compound	system	method	remark	energy released on binding a free Se atom, with the defect in charge state +2 both before and after [eV]
Se-decorated O vacancy near the interface of amorphous SiO2 on amorphous InGaZnO4	1.3 angstroms inside the InGaZnO4 (amorphous) from interface 1	HISS	one site in one model; a lower structure may be missing; includes a wider rearrangement of the stack; not checked against measurements	1.42